{"compound": "AgMnF3", "space_group": "Cmcm", "system": "start: HSE06", "method": "G0W0@HSE06", "Eg (G0W0/HSE06) [eV]": 4.56, "smallest direct QP gap between same-spin bands from one-shot GW on HSE06 [eV]": 4.59, "exchange splitting of the conduction band minimum from G0W0 on top of HSE06 [eV]": 0.00, "VBM exchange splitting ΔEex (G₀W₀/HSE06) [eV]": 0.00}
{"compound": "ZnCrF6 (zinc chromium fluoride)", "space_group": "R-3, No. 148", "system": "start: HSE06", "method": "G0W0@HSE06", "Eg (G0W0/HSE06) [eV]": 4.80, "smallest direct QP gap between same-spin bands from one-shot GW on HSE06 [eV]": 4.91, "exchange splitting of the conduction band minimum from G0W0 on top of HSE06 [eV]": 1.24, "VBM exchange splitting ΔEex (G₀W₀/HSE06) [eV]": 1.34}
{"compound": "RbLiMnO2 (rubidium lithium manganese oxide)", "space_group": "I-4m2, No. 119", "system": "start: HSE06", "method": "G0W0@HSE06", "Eg (G0W0/HSE06) [eV]": 3.41, "smallest direct QP gap between same-spin bands from one-shot GW on HSE06 [eV]": 3.64, "exchange splitting of the conduction band minimum from G0W0 on top of HSE06 [eV]": 0.00, "VBM exchange splitting ΔEex (G₀W₀/HSE06) [eV]": 0.00}
{"compound": "Mn2FeO3 (manganese iron oxide)", "space_group": "C2/c, No. 15", "system": "start: HSE06", "method": "G0W0@HSE06", "Eg (G0W0/HSE06) [eV]": 2.56, "smallest direct QP gap between same-spin bands from one-shot GW on HSE06 [eV]": 2.58, "exchange splitting of the conduction band minimum from G0W0 on top of HSE06 [eV]": 0.00, "VBM exchange splitting ΔEex (G₀W₀/HSE06) [eV]": 0.00}
{"compound": "Ni2InRuO6 (nickel indium ruthenium oxide)", "space_group": "R3, No. 146", "system": "start: HSE06", "method": "G0W0@HSE06", "Eg (G0W0/HSE06) [eV]": 1.94, "smallest direct QP gap between same-spin bands from one-shot GW on HSE06 [eV]": 2.11, "exchange splitting of the conduction band minimum from G0W0 on top of HSE06 [eV]": 1.82, "VBM exchange splitting ΔEex (G₀W₀/HSE06) [eV]": 0.37}
{"compound": "Mn2GeRuO6", "space_group": "R3, No. 146", "system": "start: HSE06", "method": "G0W0@HSE06", "Eg (G0W0/HSE06) [eV]": 1.48, "smallest direct QP gap between same-spin bands from one-shot GW on HSE06 [eV]": 1.48, "exchange splitting of the conduction band minimum from G0W0 on top of HSE06 [eV]": 2.34, "VBM exchange splitting ΔEex (G₀W₀/HSE06) [eV]": 0.99}
{"compound": "rutile manganese(II) fluoride", "system": "start: HSE06", "method": "G0W0@HSE06", "Eg (G0W0/HSE06) [eV]": 7.22, "smallest direct QP gap between same-spin bands from one-shot GW on HSE06 [eV]": 7.24, "exchange splitting of the conduction band minimum from G0W0 on top of HSE06 [eV]": 0.00, "VBM exchange splitting ΔEex (G₀W₀/HSE06) [eV]": 0.00, "measured": "band gap 9.0 eV (rutile)"}
{"compound": "AgCoF3 (silver cobalt fluoride)", "space_group": "R-3c, No. 167", "system": "start: HSE06", "method": "G0W0@HSE06", "Eg (G0W0/HSE06) [eV]": 4.57, "smallest direct QP gap between same-spin bands from one-shot GW on HSE06 [eV]": 4.62, "exchange splitting of the conduction band minimum from G0W0 on top of HSE06 [eV]": 0.00, "VBM exchange splitting ΔEex (G₀W₀/HSE06) [eV]": 0.00}